Computed values

compound, symmetry, system, theory, refractive index at 589 nm with excitons, experiment
BiCd2O6Sb, No. 148, keeping the Zn2BiSbO6 lattice, HSE06+BSE, 2.347, -
WZ AlAs, -, -, G0W0+BSE, 3.228, AlAs (F-43m): refractive index = 2.97 (at 900 nm)
hexagonal GaN, -, shear strain of +6.75% between the [11-20] and [1-100] directions, HSE06+BSE, 2.471, "unstrained GaN (hexagonal, P63mc): refractive index = 2.33 (at 1240 nm, at 1 eV)"
CSi, No. 156, under biaxial strain of -1.5% in the (11-20) plane, G0W0+BSE, 2.640, "unstrained CSi (hexagonal, P63mc): refractive index = 2.68 (single crystal, at 495.9 nm, 298 K)"
O4Ra3S2Sr3, No. 2, -, HSE06+BSE, 2.193, -
AlGaN2, No. 129, shear strain of +3% between the [110] and [001] directions, HSE06+BSE, 2.483, -
MgS2Se2Zn3, No. 160, "ε_[0001] = +1%, uniaxial", G0W0+BSE, 2.490, -
BaF6Fr2Sr, No. 225, -, HSE06+BSE, 1.571, -